Simulation summary

At the r2SCAN with HSE06 band edges level, a vanadium substitutional on silicon in zinc-blende Ge0.5Si0.5 (each chemical potential set to the energy per atom of the pure element) (remark: not checked against measurements) shows an energy of defect formation with the Fermi level at the gap centre of 1.76 eV and an energetically most favorable charge state, Fermi level halfway between VBM and CBM of -1 e.

At the rev-vdW-DF2 with HSE06 band edges level, a calcium substitutional on aluminum in ordered Ga0.75Al0.25P [P-43m] (chemically ordered alloy, elemental reservoirs (Δμ_i = 0 for all species)) (remark: not converged with the cell's size; not checked against measurements) shows an energy of defect formation with the Fermi level at the gap centre of 1.22 eV and an energetically most favorable charge state, Fermi level halfway between VBM and CBM of -1 e.

At the r2SCAN with HSE06 band edges level, Cd on Pb's site in tetragonal PbTiO3 [P4mm] (with the pure elements as reservoirs) (remark: not checked against measurements) shows an energy of defect formation with the Fermi level at the gap centre of 0.58 eV and an energetically most favorable charge state, Fermi level halfway between VBM and CBM of 0.00 e.

At the r2SCAN with HSE06 band edges level, a hydrogen substitutional on phosphorus in ordered In0.25Al0.75P [P-43m] (chemically ordered alloy, elemental reservoirs (Δμ_i = 0 for all species)) (remark: not checked against measurements) shows an energy of defect formation with the Fermi level at the gap centre of 3.37 eV and an energetically most favorable charge state, Fermi level halfway between VBM and CBM of 0.00 e.